r2SCANh gives tetragonal Li$_2$MgCdAs$_2$ [P-4m2] an atomic volume of 20.0 A^3/atom.
r2SCAN+rVV10 gives orthorhombic LiAlTe$_2$ [Pna2$_1$] a ρ of 4.03 g/cm^3, a decomposition energy ΔE$_d$ (compound minus competing phases) of -52 meV per atom and an E$_{coh}$ of 3.42 eV/atom.
GGA-PBE gives antiperovskite Er$_3$InN a ρ of 9.72 g/cm^3, a decomposition energy ΔE$_d$ (compound minus competing phases) of -92 meV per atom and a D(E$_F$) of 0.38 per eV per atom.
r2SCAN+rVV10 predicts that orthorhombic TiMn$_2$Pd$_3$Sb$_3$ [Imm2] has a total magnetic moment per atom of 1.00 μB per atom.
r2SCAN+U predicts that monoclinic VSbO$_5$ [Cc] has an atomic volume of 10.9 A^3/atom.
r²SCAN gives hexagonal Eu$_3$Be$_2$Si$_4$ [P-62m] a G of 63.1 GPa and a Young's modulus of 145 GPa.
HSE gives orthorhombic LiInTeSe [I2$_1$2$_1$2$_1$] a calculated lowest direct bandgap of 2.40 eV.
r²SCAN gives Sr2TaVO6 [Fm-3m] an enthalpy of formation of -3.21 eV/atom.